Calculated properties

wurtzite AlN (#186), complex formed by an yttrium-on-aluminum substitution and a nitrogen monovacancy, charge -1, spin 1, about Cs symmetry, nucleus: Al with 3 N at 1.90 to 1.95 Å, 2.91 Å from the atom with the most spin, mean of 2 alike | HSE (remark: the ground state is unsure; the isotropic part lacks core polarization) | aluminum-27 A-tensor principal value closest to zero 140 MHz | aluminum-27 A-tensor principal value ranked second by magnitude 145 MHz | largest-magnitude principal component of A(²⁷Al) 170 MHz
alpha-Al2O3, complex formed by a chlorine-on-oxygen substitution and an yttrium-on-aluminum substitution, charge +2, spin 1/2, about C1 symmetry, nucleus: Al with 5 O at 1.78 to 2.02 Å, 2.37 Å from the atom with the most spin | HSE (remark: the isotropic part lacks core polarization) | aluminum-27 A-tensor principal value closest to zero -14.2 MHz | aluminum-27 A-tensor principal value ranked second by magnitude -15.1 MHz | largest-magnitude principal component of A(²⁷Al) -15.7 MHz